When the reaction Hf(NEtMe)4 → HfC12H32N4(H)* (in which the surface's O-H bond parts, with what it took from the surface in brackets; Hf(NEtMe)4 = tetrakis(ethylmethylamido)hafnium) on amorphous HfO2 with 6.7 OH per 100 Å² of surface (1.19 nm² cell, gas at 10 Pa) is calculated with transition-state theory on r2SCAN+rVV10 (remark: this method missed its lab check on sticking probabilities; crowded by its periodic images; includes a rearrangement of the surface; one patch of a glass that a learned potential made; the product can fall back, so it assumes a further step that takes 1 s; with estimated vibrations), the common logarithm of the net per-site reaction rate in s⁻¹ at 150 °C, competition from other reactions ignored is 4.1, the common logarithm of the net per-site reaction rate in s⁻¹ at 250 °C, competition from other reactions ignored is 4.1, the common logarithm of the net per-site reaction rate in s⁻¹ at 350 °C, competition from other reactions ignored is 3.6 and the common logarithm of the net per-site reaction rate in s⁻¹ at 450 °C, competition from other reactions ignored is 0.8.